Computed values

ωB97M-V//ωB97X-D3(BJ) run on reaction WOF4 + HN(CH3)2 → WO(N(CH3)2)F3 + HF in the gas phase (remark: this method missed its lab check on transition metals' reaction enthalpies) finished: reaction enthalpy at 298 K = 28.3 kJ/mol, Gibbs energy of reaction at 100 °C and 1 bar = 33.1 kJ/mol, Gibbs energy of reaction at 200 °C and 1 bar = 34.9 kJ/mol, Gibbs energy of reaction at 300 °C and 1 bar = 36.7 kJ/mol, Gibbs energy of reaction at 400 °C and 1 bar = 38.4 kJ/mol
PBE0-D3(BJ)//ωB97X-D3(BJ) run on the gas-phase abstraction Ti(N(CH3)2)2Cl2 + NH2 → Ti(CH3NCH2)(N(CH3)2)Cl2 + NH3 (remark: the same calculation in ωB97M-V missed its lab check on transition metals' reaction enthalpies) finished: reaction enthalpy at 298 K = -110.5 kJ/mol
PW6B95-D3(BJ)//ωB97X-D3(BJ) run on the gas-phase protolysis Ti(CH3)(NH2)Cp2 + NH3 → Ti(NH2)2Cp2 + CH4 (remark: the same calculation in ωB97M-V missed its lab check on transition metals' reaction enthalpies) finished: reaction enthalpy at 298 K = -58.4 kJ/mol
r2SCAN-D4//ωB97X-D3(BJ) run on gas-phase abstraction reaction of IrH(CO)4 with NH2 to give Ir(CO)4 and NH3 (remark: the same calculation in ωB97M-V missed its lab check on transition metals' reaction enthalpies; strong spin-orbit coupling is left out) finished: reaction enthalpy at 298 K = -137.1 kJ/mol
ωB97M-V//ωB97X-D3(BJ) run on gas-phase protolysis Ti(N(CH3)2)3Cp + CH3OH → Ti(N(CH3)2)3(CH3O) + CpH (remark: this method missed its lab check on transition metals' reaction enthalpies) finished: reaction enthalpy at 298 K = -6.3 kJ/mol, Gibbs energy of reaction at 100 °C and 1 bar = -23.0 kJ/mol, Gibbs energy of reaction at 200 °C and 1 bar = -26.1 kJ/mol, Gibbs energy of reaction at 300 °C and 1 bar = -28.8 kJ/mol, Gibbs energy of reaction at 400 °C and 1 bar = -31.3 kJ/mol
PW6B95-D3(BJ)//ωB97X-D3(BJ) run on gas-phase protolysis NbH3Cp2 + CH3OH → NbH3(CH3O)Cp + CpH (remark: the same calculation in ωB97M-V missed its lab check on transition metals' reaction enthalpies) finished: reaction enthalpy at 298 K = 105.2 kJ/mol
ωB97M-V//ωB97X-D3(BJ) run on the gas-phase protolysis Rh(cod)Cp + HBr → Rh(cod)Br + CpH, cod: 1,5-cyclooctadiene (remark: this method missed its lab check on transition metals' reaction enthalpies) finished: reaction enthalpy at 298 K = 63.0 kJ/mol, Gibbs energy of reaction at 100 °C and 1 bar = 48.1 kJ/mol, Gibbs energy of reaction at 200 °C and 1 bar = 44.2 kJ/mol, Gibbs energy of reaction at 300 °C and 1 bar = 40.5 kJ/mol, Gibbs energy of reaction at 400 °C and 1 bar = 37.0 kJ/mol
PW6B95-D3(BJ)//ωB97X-D3(BJ) run on the gas-phase ligand exchange Ga(C2H5)2F + Zn(C2H5)2 → Ga(C2H5)3 + Zn(C2H5)F (remark: not checked against measurements) finished: reaction enthalpy at 298 K = 15.7 kJ/mol
r2SCAN-D4//ωB97X-D3(BJ) run on gas-phase abstraction step [Ir(EtCp)(CO)2] + CH3 → [Ir(cyclo[C(CHCH3)CHCHCHCH])(CO)2] + CH4 (remark: the same calculation in ωB97M-V missed its lab check on transition metals' reaction enthalpies) finished: reaction enthalpy at 298 K = -75.0 kJ/mol
PW6B95-D3(BJ)//ωB97X-D3(BJ) run on homogeneous gas-phase protolytic reaction between W(CH3)5(NH2) and NH3 producing W(CH3)4(NH2)2 and CH4 (remark: the same calculation in ωB97M-V missed its lab check on transition metals' reaction enthalpies) finished: reaction enthalpy at 298 K = -99.8 kJ/mol
ωB97M-V//ωB97X-D3(BJ) run on homogeneous gas-phase protolytic reaction between SiH(CH3)2(OCH3) and CH3OH producing SiH(CH3)(OCH3)2 and CH4 finished: reaction enthalpy at 298 K = -115.8 kJ/mol, Gibbs energy of reaction at 100 °C and 1 bar = -105.8 kJ/mol, Gibbs energy of reaction at 200 °C and 1 bar = -102.4 kJ/mol, Gibbs energy of reaction at 300 °C and 1 bar = -98.9 kJ/mol, Gibbs energy of reaction at 400 °C and 1 bar = -95.2 kJ/mol
PW6B95-D3(BJ)//ωB97X-D3(BJ) run on gas-phase ligand exchange Ir(EtCp)(CO)2 + AlCl3 → IrCl(CO)2 + Al(EtCp)Cl2 (remark: not checked against measurements) finished: reaction enthalpy at 298 K = 136.8 kJ/mol
r2SCAN-D4//ωB97X-D3(BJ) run on gas-phase reaction Hf(CH3O)(MeCp)2(CH3) + SiH(NH2)3 → HfH(CH3O)(MeCp)(CH3) + Si(NH2)3(cyclo[C(CH3)CHCHCHCH]), second reactant: a molecular model of a hydride on nitride; surface modeled: silicon nitride (remark: not checked against measurements) finished: reaction enthalpy at 298 K = 158.0 kJ/mol
ωB97M-V//ωB97X-D3(BJ) run on gas-phase protolysis Ni(CH2CHCH2)Cp + HBr → Ni(CH2CHCH2)Br + CpH (remark: this method missed its lab check on transition metals' reaction enthalpies) finished: reaction enthalpy at 298 K = 30.3 kJ/mol, Gibbs energy of reaction at 100 °C and 1 bar = 14.0 kJ/mol, Gibbs energy of reaction at 200 °C and 1 bar = 9.8 kJ/mol, Gibbs energy of reaction at 300 °C and 1 bar = 5.9 kJ/mol, Gibbs energy of reaction at 400 °C and 1 bar = 2.1 kJ/mol
ωB97M-V//ωB97X-D3(BJ) run on gas-phase reaction MoO2(acac)2 + cyclo[NHSiH2NHSiH2] → MoO2(NHSiH2NHSiH2OC(CH3)(CHC(O)(CH3)))(acac), second reactant: a molecular model of a silazane ring of two Si; surface modeled: silicon nitride; acac: acetylacetonate (remark: not checked against measurements; a structure keeps a stray imaginary mode) finished: reaction enthalpy at 298 K = -80.7 kJ/mol, Gibbs energy of reaction at 100 °C and 1 bar = -10.7 kJ/mol, Gibbs energy of reaction at 200 °C and 1 bar = 8.4 kJ/mol, Gibbs energy of reaction at 300 °C and 1 bar = 27.3 kJ/mol, Gibbs energy of reaction at 400 °C and 1 bar = 46.2 kJ/mol
PBE0-D3(BJ)//ωB97X-D3(BJ) run on gas-phase abstraction Mo((CH3)3CN)2(N(CH3)2)2 + CH3 → Mo((CH3)3CN)2(CH3NCH2)(N(CH3)2) + CH4 (remark: the same calculation in ωB97M-V missed its lab check on transition metals' reaction enthalpies) finished: reaction enthalpy at 298 K = -72.5 kJ/mol
CCSD(T)//ωB97X-D3(BJ) run on gas-phase N2H4 activation by Pt(CH3)2(CO) through oxidative addition to yield Pt(CH3)2(NH2)2(CO) (remark: the same calculation in ωB97M-V missed its lab check on transition metals' reaction enthalpies) finished: reaction enthalpy at 298 K = -77.8 kJ/mol
PBE0-D3(BJ)//ωB97X-D3(BJ) (ωB97X-V for some structures) run on gas-phase addition MoO2(acac)2 + SiH2Cl2 → MoO(SiH2ClO)(acac)2Cl, acac: acetylacetonate (remark: not checked against measurements) finished: reaction enthalpy at 298 K = -9.3 kJ/mol
ωB97M-V//ωB97X-D3(BJ) run on homogeneous gas-phase protolytic reaction between Ga(C2H5)2(CH3O) and CH3OH producing Ga(C2H5)(CH3O)2 and C2H6 finished: reaction enthalpy at 298 K = -77.4 kJ/mol, Gibbs energy of reaction at 100 °C and 1 bar = -72.9 kJ/mol, Gibbs energy of reaction at 200 °C and 1 bar = -71.4 kJ/mol, Gibbs energy of reaction at 300 °C and 1 bar = -69.7 kJ/mol, Gibbs energy of reaction at 400 °C and 1 bar = -68.0 kJ/mol
PW6B95-D3(BJ)//ωB97X-D3(BJ) run on the gas-phase silylation TaH3Cp2 + SiH4 → TaH2(SiH3)Cp2 + H2 (remark: not checked against measurements) finished: reaction enthalpy at 298 K = -34.2 kJ/mol
PW6B95-D3(BJ)//ωB97X-D3(BJ) run on the gas-phase protolysis Sn(NH2)Cl3 + NH3 → Sn(NH2)2Cl2 + HCl finished: reaction enthalpy at 298 K = 71.6 kJ/mol
r2SCAN-D4//ωB97X-D3(BJ) run on the gas-phase silylation MoO2I2 + SiHCl3 → MoO2(SiCl3)I + HI (remark: not checked against measurements; a species has a lower, rearranged form) finished: reaction enthalpy at 298 K = 125.9 kJ/mol
ωB97M-V//ωB97X-D3(BJ) run on homogeneous gas-phase protolytic reaction between SiH(CH3)(NH2)2 and NH3 producing SiH(NH2)3 and CH4 finished: reaction enthalpy at 298 K = -70.0 kJ/mol, Gibbs energy of reaction at 100 °C and 1 bar = -62.2 kJ/mol, Gibbs energy of reaction at 200 °C and 1 bar = -60.1 kJ/mol, Gibbs energy of reaction at 300 °C and 1 bar = -57.9 kJ/mol, Gibbs energy of reaction at 400 °C and 1 bar = -55.8 kJ/mol
PBE0-D3(BJ)//ωB97X-D3(BJ) run on homogeneous gas-phase protolytic reaction between Ta(CH3)3Cl2 and HCOOH producing Ta(HCOO)(CH3)3Cl and HCl (remark: the same calculation in ωB97M-V missed its lab check on transition metals' reaction enthalpies) finished: reaction enthalpy at 298 K = 24.8 kJ/mol